OH-terminated amorphous SiO2 (4.1 OH nm⁻²), C atom (in C6H18N3Ta; bonded to 3 H and N; one of 6 alike) of the adsorbed product of the step O-H* + O-Ta(NMe2)4* → (O)2Ta(NMe2)3* + HNMe2 (earlier: Ta(NMe2)5 binds at O-H and loses NMe2 as HNMe2), at a coverage of 0.69/nm² by PBEsol ΔSCF on r²SCAN+rVV10 geometries (remark: its lab check passed, but had no case like this; one small patch, and a learned potential made the glass; the surface is metastable, as it has a lower form; the product may have lower forms) -> EB(C 1s) (adsorbate-free surface E_vac = 0, calibrated to one experimental line) 290.85 eV
am-Ga2O3, O atom (neighbours Ga at 1.82 Å (which has 4 O), Ga at 1.86 Å (4 O), Ga at 2.13 Å (5 O); 3.87 Å from the defect) at an O vacancy holding one H (charge -1; as H on metal; the missing O was bonded to 3 Ga; nearest metals Ga at 1.7 Å, Ga at 1.9 Å, Ga at 2.1 Å, Ga at 3.1 Å and Ga at 3.3 Å) by r²SCAN ΔSCF (remark: not checked against measurements; a learned potential made the glass; metals trap two of the electrons; includes a lasting rearrangement of the glass; without the cell's charged background, about 0.2 eV higher per unit of positive charge) -> ΔEB(O 1s) with respect to the pristine-film O average -0.02 eV
the reaction Hf(NH)F2* → HfNF2* + H* on Hf/N-terminated HfN(100) by RPBE//rev-vdW-DF2 (remark: this method puts whole depositions too far uphill) -> ΔE of reaction with adsorbates at infinite separation 0.28 eV
TiSi2O6 in non-crystalline form, one HCl molecule, solute at rest in its lowest-energy site in one amorphous cell, centred 3.12 Å from the nearest atom of the solute-free host, minimum solute–host separation r(H–O) = 2.18 Å by r²SCAN+rVV10 (remark: a learned potential made the glass; bonds of the glass change; for the intact gas, which may also react with the glass; counted from a lower form of the glass) -> highest harmonic eigenfrequency of the guest with the glass immobilised 2790 1/cm, 2nd highest harmonic frequency of the guest (host atoms fixed) 400 1/cm, guest harm. vib. freq. (3rd highest, glass fixed) 280 1/cm, harmonic vibrational frequency of the guest's 4th highest mode with the glass atoms frozen 120 1/cm, harmonic vibrational frequency of the guest's 5th highest mode with the glass atoms frozen 80 1/cm, harmonic vibrational frequency of the guest's 6th highest mode with the glass atoms frozen 50 1/cm
surface reaction SiH2I2* → SiHI2* + H* on silicon-terminated NiSi2(111) precovered with 5.2 CH2CHCH2/nm², supercell area of 1.15 nm² by RPBE//rev-vdW-DF2 (remark: the surface itself rearranges; the layer rearranges into a higher form than its reference, and a lower one may exist; the layer has a lower arrangement that the search missed; the search may have missed a lower arrangement of the layer; the barrier may be too low, as DFT didn't follow the whole path) -> ETS − E(separately adsorbed products) 0.66 eV
Pd in place of one Si atom 3.3 Å below the Ni/Si-terminated NiSi(010) surface, axes b < a < c by RPBE on rescaled rev-vdW-DF2 geometries (remark: the same calculation in rev-vdW-DF2 missed its lab check on pure metals) -> substitutional formation energy E_form (Pd supplied by solid palladium, Si removed to solid silicon) 0.84 eV, ΔE_seg (this site minus the equivalent site at 5.0 Å depth) -0.52 eV
sublimation Ga2(C5H4N)2(Me)4(s) → Ga2(C5H4N)2(Me)4(g) (C5H4N has SMILES [c-]1ccccn1), crystalline molecular solid, C2/c, 4 formula units per primitive unit cell, crystallographic disorder removed in the model by rev-vdW-DF2 (remark: this method missed its lab check on differences between like compounds; this functional's sublimation energies depend on the pseudopotentials) -> magnitude of the static lattice energy (vibrations neglected) 119.6 kJ/mol, molar enthalpy of sublimation at T = 298 K 115.3 kJ/mol, static sublimation energy without molecular relaxation 124.7 kJ/mol, energy change upon gas-phase geometry optimization of a molecule extracted from the crystal -5.1 kJ/mol
gas-phase conversion of GeH4 to GeH3SiHCl2 via silylation by SiH2Cl2 with release of H2 by ωB97M-V//ωB97X-D3(BJ) (remark: not checked against measurements) -> enthalpy of reaction at 298 K 2.6 kJ/mol, ΔG of reaction at 100 °C and 1 bar 6.6 kJ/mol, ΔG of reaction at 200 °C and 1 bar 7.4 kJ/mol, ΔG of reaction at 300 °C and 1 bar 8.0 kJ/mol, ΔG of reaction at 400 °C and 1 bar 8.3 kJ/mol